DFT results

When Cd2ZnSSe2 (space group P3m1) is calculated with PET-MAD-S 1.6 (machine-learned potential) (remark: without LO-TO splitting), the maximum zone-center phonon frequency (no LO-TO splitting) is 322 1/cm.
We ran DFT-PBEsol on Al5AsSb4 (space group R3m) (+2% uniaxial strain along [1-100]) (remark: without LO-TO splitting) and found that its maximum zone-center phonon frequency (no LO-TO splitting) is 351 1/cm.
When Ag2Cu5 (space group I4/mmm) is calculated with EAM (force field) (remark: without LO-TO splitting), the maximum zone-center phonon frequency (no LO-TO splitting) is 236 1/cm.
We ran r²SCAN+D3(BJ) on K2SrTa2O7 (space group I4/mmm) (remark: without LO-TO splitting) and found that its maximum zone-center phonon frequency (no LO-TO splitting) is 816 1/cm.
When K4AgCl5 (space group R-3m) is calculated with SevenNet-l3i5 (machine-learned potential) (remark: without LO-TO splitting), the maximum zone-center phonon frequency (no LO-TO splitting) is 187 1/cm.
We ran DFT (LDA) on Ba3ZnN2O (space group P4/mmm) (remark: without LO-TO splitting) and found that its maximum zone-center phonon frequency (no LO-TO splitting) is 662 1/cm.
We ran r²SCAN+D3(BJ) on MgZnPb2Br8 (space group C2/m) (-4.5% axial strain in the [010] direction) (remark: without LO-TO splitting) and found that its maximum zone-center phonon frequency (no LO-TO splitting) is 244 1/cm.
When TaSi3C4 (space group R3m) is calculated with DFT-PBEsol (remark: without LO-TO splitting), the maximum zone-center phonon frequency (no LO-TO splitting) is 825 1/cm.
When AlS (space group P6_3/mmc) (1.5 GPa) is calculated with HSE06+D3 (remark: without LO-TO splitting), the maximum zone-center phonon frequency (no LO-TO splitting) is 519 1/cm.
We ran DFT-HSE06 on cubic perovskite BaMoO3 (space group Pm-3m) (uniaxially strained by -3% along [111], zero transverse strain) (remark: without LO-TO splitting) and found that its maximum zone-center phonon frequency (no LO-TO splitting) is 596 1/cm.
When K2NiF4-type Ca2SiO4 is calculated with DFT-r2SCAN (remark: without LO-TO splitting), the maximum zone-center phonon frequency (no LO-TO splitting) is 742 1/cm.
We ran DFT-r2SCAN on Ba4CaTe5 (space group I4/mmm) (remark: without LO-TO splitting) and found that its maximum zone-center phonon frequency (no LO-TO splitting) is 165 1/cm.